Calculated properties

ZrMn₂Zn₃ (space group P4/mmm), (001) plane strained biaxially by -2% by GGA-PBEsol => magnetic moment per atom 0.00 μ_B/atom